Computed values

Al2Cl8GaRb in R-3 by r2SCAN+rVV10 -> electron effective mass m* 0.76 m₀